Within SevenNet-0+D3(BJ) (machine-learned potential), monoclinic HfTi₃O₈ [P2/c, monoclinic] (P2/c-type order, 25% pairs of dissimilar atoms) is found to have a volume per atom of 12 Å3/atom.